Cr2SrBaO6 in Fm-3m, under biaxial strain of +3% in the (001) plane, other dimensions fixed
functional: vdW-DF2
total magnetic moment per atom: 0.0 μB/atom